HSE06 on r2SCAN+rVV10 geometries run on perovskite (SrTiO3)_8 containing 2 Sr-site Ca and 2 Ti-site Zr, 1 SQS cell, stress = 0 (remark: not checked against measurements; the perovskite cell's tilts and polarity may come from its cation order) finished: energy with respect to 0.75 SrTiO3 + 0.25 CaZrO3 in their perovskite phases = 104.6 meV per formula unit